Computed values

GGA-PBEsol run on SnPt6Ta [No. 123] finished: near-Fermi-level density of states (DOS, window half-width ≈ 0.2 eV) = 0.538 states/eV per atom
r²SCAN-L run on CTe2 [P42/mnm] (remark: doubtful) finished: effective mass of electrons = 0.90 m_0
r²SCAN run on Hf2GeSiO8 [No. 82], +1.5% biaxial strain parallel to (001) (remark: doubtful) finished: reciprocal of the direction-averaged inverse hole effective mass = 1.576 m_0, E(ε) − E(0) = 6.596 meV atom⁻¹
HSE run on vacancy-ordered double perovskite Rb2SeBr6 [No. 225] finished: effective mass of electrons = 0.41 m_0
GGA-PBEsol run on CoRh5 [No. 123], -3% [001] uniaxial strain finished: near-Fermi-level density of states (DOS, window half-width ≈ 0.4 eV) = 1.378 states/eV per atom, largest on-site spin moment = 1.571 Bohr magnetons, E(ε) − E(0) = 10.42 meV atom⁻¹, axial stress under uniaxial loading (tensile positive) = -8.387 GPa
HSE run on LuSF [No. 166] finished: effective mass of electrons = 0.53 m_0
r²SCAN run on Co3Ir3W2 [No. 187] finished: net spin moment = 0.42 μB per atom
GGA-PBEsol run on NaKPo [No. 129] finished: elastic modulus C33 = 26.63 GPa, elastic modulus C44 = 8.48 GPa, median energy of optical excitations = 4.021 eV, polycrystalline Poisson's ratio ν (Hill average) = 0.268, polycrystalline longitudinal sound velocity = 2.625 km s⁻¹, transverse acoustic velocity vT in polycrystalline form = 1.478 km s⁻¹